First-principles data

Crystal	Theory	Remark	Result
system of one Ne atom and an unsupported 1H-WSe2 monolayer with one vacant Se site in its upper face	RPBE-D3(0) on r2SCAN+rVV10 geometries	r2SCAN+rVV10 missed its lab check on the few such cases measured; bonds of the sheet break open; new bonds form within the sheet; partly strain, at r2SCAN+rVV10's lattice constant	energy relative to the free gas (at the transition state for passing through) 7.40 eV; barrier to pass through the sheet from its physisorption well on the upper side 7.46 eV; barrier from its well within the opening to the highest point of its way through 4.41 eV
one H2O molecule on free-standing graphene with a trivacancy	rev-vdW-DF2 on r2SCAN+rVV10 geometries	r2SCAN+rVV10 missed its lab check on the few such cases measured; bonds of the sheet break open; one such state, which may not be the lowest	energy relative to the free gas (dissociated and chemisorbed) -3.47 eV
one He atom on isolated single-sheet h-BN with a divacancy defect	RPBE-D3(0) on r2SCAN+rVV10 geometries	r2SCAN+rVV10 missed its lab check on the few such cases measured; partly strain, at r2SCAN+rVV10's lattice constant	energy relative to the free gas (at the transition state for passing through) 2.02 eV; barrier to pass through the sheet from its physisorption well 2.04 eV
lone H2O molecule on free-standing monolayer 1H-MoS2 with a hole of one ring made by removing three Mo and three S columns	RPBE-D3(0) on r2SCAN+rVV10 geometries	r2SCAN+rVV10 missed its lab check on the few such cases measured; the empty sheet may be in a higher spin state; the gas bonds to the opening on its way, and may stay there; the molecule can also react with the sheet; partly strain, at r2SCAN+rVV10's lattice constant; only a gas that has settled in a well meets a barrier	energy relative to the free gas (at the transition state for passing through) -1.32 eV
one Ar atom on free-standing graphene with a divacancy rebuilt as three pentagons and three heptagons	r2SCAN+rVV10	r2SCAN+rVV10 missed its lab check on the few such cases measured; bonds of the sheet break open; the path crosses beside the opening	energy relative to the free gas (at the transition state for passing through) 20.71 eV; barrier to pass through the sheet from its physisorption well 20.81 eV
one H2O molecule on free-standing monolayer h-BN with a 13-atom hole (the three rings about one B) whose 9 rim atoms each carry one H	rev-vdW-DF2 on r2SCAN+rVV10 geometries	r2SCAN+rVV10 missed its lab check on the few such cases measured; partly strain, at r2SCAN+rVV10's lattice constant; only a gas that has settled in a well meets a barrier	energy relative to the free gas (at the transition state for passing through) -0.265 eV
one He atom on free-standing graphene with a four-atom hole (one C and its three neighbours)	RPBE-D3(0) on r2SCAN+rVV10 geometries	r2SCAN+rVV10 missed its lab check on the few such cases measured; partly strain, at r2SCAN+rVV10's lattice constant	energy relative to the free gas (at the transition state for passing through) 0.75 eV; barrier to pass through the sheet from its physisorption well 0.78 eV